[DFT (r2SCAN)] RhCo3Ni2Cu6 in I4/mmm: average volume per atom = 11.6 Å^3/atom
[hybrid DFT (HSE06)] Hf4CdGaN2 in P-6m2 (remark: doubtful: it includes the strain energy of another functional's geometry): ΔEf = -1.13 eV atom⁻¹
[DFT (r2SCAN)] Ba2SiGeTe6 in P-1, P-1 order with 100% unlike pairs: electron band mass = 0.64 m_0
[DFT (r2SCAN)] TaCr2B4 in Immm: average volume per atom = 8.7 Å^3/atom
[DFT (r2SCAN)] Cu2Ge2PBi3 in C2: average volume per atom = 26.1 Å^3/atom
[DFT (r2SCAN)] CoI2, freestanding sheet, on the lattice of CdI2: directionally averaged hole effective mass (harmonic mean) = 0.983 m_0, max. atomic spin moment ms = 2.535 Bohr magnetons
[DFT (PBEsol)] Mn2IrCo2PtAl2 in P-4m2: ΔEf = -0.48 eV atom⁻¹
[DFT (LDA)] In4SeS3 in Cm: computed minimum direct energy gap = 0.411 eV
[DFT (PBEsol)] MgCd3ZnS3Se2 in P1, P1 order with 47% unlike pairs (remark: doubtful: it relaxed to a cell whose proportions differ from the given one's by over 8%): average volume per atom = 24.3 Å^3/atom
[MACE-MPA-0 (machine-learned potential)] Co6PtPd in P4/mmm, +2.4% uniaxial strain along [110]: uniaxial stress (+ tensile, − compressive) = 6.039 GPa
[r2SCAN+D3(BJ)] Cd2SnO4 in Fddd: electron band mass = 0.18 m_0 [lab value: Cd2SnO4 (phase not stated): electron mass 0.11 m_e (film, 4.7e+19 carriers per cm³, degenerate n-type, varies with carrier density)]
[DFT (r2SCAN)] Co3NiAl2 in Cm, -1.6% biaxial strain in the (100) plane: net spin moment = 0.80 μ_B/atom